T2-MgAl₂C₂ [P3̄m1, no. 164], (0001)-oriented surface / r2SCAN meta-GGA / ionization energy: 4.01 eV
YCu₃Ga₂ intermetallic [P6/mmm, no. 191] / r2SCAN meta-GGA / formation enthalpy: -0.35 eV per atom